With PBEsol, we obtain for Te diffusion along the Σ9 (221)[11̄0] STGB in fcc Ag (remark: the same calculation in r2SCAN missed its lab check; may depend on the cell's width) a migration barrier of the Te interstitial or interstitialcy (along [1-10]) of 0.48 eV and a migration barrier of the Te interstitial or interstitialcy (along [11-4]) of 0.68 eV.